ZrO2 in the tetragonal P42/nmc phase, εxx = εyy = -3% referred to the polar phase's (001) plane, this phase's own lowest-energy orientation / GGA-PBEsol (remark: the same calculation in r2SCAN+rVV10 missed its lab check) / mean static relative permittivity at constant strain 41.3 / out-of-plane static dielectric constant at fixed strain, with the fourfold axis along the film normal 19.1 / ε_min^S (static, smallest principal value) 19.1 / ε2^S (static, ε1^S ≤ ε2^S ≤ ε3^S, principal values) 47.1 / maximum principal value of the clamped static dielectric tensor (constant strain) 57.8
boron-doped Hf0.5Zr0.5O2, monoclinic P21/c polymorph, 12.5% cation-site substitution, 3.12% of O sites vacant as compensation, zero pressure, one Hf14Zr14B4O62 SQS / r²SCAN / mean static relative permittivity at constant strain 16.8 / ε_min^S (static, smallest principal value) 14.6 / ε2^S (static, ε1^S ≤ ε2^S ≤ ε3^S, principal values) 17.2 / maximum principal value of the clamped static dielectric tensor (constant strain) 18.5
polar orthorhombic (Pca21) HfO2 with Al on 6.25% of the cation sites and compensating vacancies on 1.56% of the O sites, (111) film at -1% biaxial strain, one quasi-random Hf30Al2O63 cell / r²SCAN (remark: not checked against measurements) / mean static relative permittivity at constant strain 23.6 / out-of-plane static dielectric constant at fixed strain 24.7 / ε∞ (mean) 4.61 / static dielectric tensor component ε11 at fixed strain, with 1 along the long axis a 18.9 / static dielectric constant along b at fixed strain 23.6 / clamped static relative permittivity along the polar axis c 28.3
superlattice of alternating (001) layers of anatase TiO2 and GeO2, 3 and 1 cation planes in turn, stress-free, space group P-4m2, the ideal anatase cell's axes a ≤ b, single domain at 0 K and fixed strain / r2SCAN+rVV10 with PBEsol's Born charges and ε∞ (remark: this method missed its lab check) / directionally averaged static relative permittivity εr 28.2 / cross-plane static dielectric constant κ 17.7 / static dielectric constant along a 33.4 / static permittivity εb 33.4 / static εr along c 17.7